Crystal	Case	Functional	Remark	Length of the new C-Ga bond in the product [Å]	Length of the new Al-As bond in the product [Å]
otherwise unpassivated GaAs(110) surface	reaction Al(CH3)2* → AlCH3* + CH3* (decomposition of an adsorbed fragment; the group's CH3 moves to a surface Ga atom that is bonded to its site, and its Al atom bonds to a surface As atom that is two bonds from its site) at two bonded surface atoms (Ga-CH3 and As-Al(CH3)2), 1.35 nm² cell	r2SCAN+rVV10	the surface rearranged as it relaxed	1.97	2.50